Simulation summary

DFT-HSE06 predicts that the Pd<sub>Si</sub> defect in β-Si<sub>3</sub>N<sub>4</sub> (space group #176) (charge -1, spin 3/2, about Cs symmetry, nucleus: Si with 4 N at 1.68 to 1.74 Å, 3.09 Å from the atom with the most spin) (remark: the ground state is unsure; the isotropic part lacks core polarization) has an isotropic ²⁹Si hyperfine parameter A<sub>iso</sub> of 2.19 MHz and an anisotropic HF interaction constant b for ²⁹Si (defined by A∥ = a + 2b) of -0.43 MHz.